r²SCAN gives NaSr3Mg8 (No. 160) a nearest-neighbour Mg–Mg distance of 3.17 Å, a Sr–Mg nearest-neighbor distance of 3.68 Å and a Na–Mg nearest-neighbor distance of 3.70 Å.
r²SCAN gives LaZrFe2Ge2C (No. 8) a total magnetic moment per atom of 0.00 μB/atom.
r²SCAN predicts that Hf2IrGa (No. 11) has an Ir–Ga nearest-neighbor distance of 2.72 Å and a Hf–Ir nearest-neighbor distance of 2.75 Å.
r²SCAN+rVV10 gives C12H17N3O3 (P-1) an E_above_hull of 226 meV atom⁻¹, a cohesive energy per atom of 4.63 eV/atom and a calculated density of 1.41 g/cm3.